First-principles data

orthorhombic GaZr$_{4}$C$_{2}$ in Cmcm was studied in r²SCAN, where its elastic shear modulus equals 103 GPa and its elastic modulus equals 255 GPa.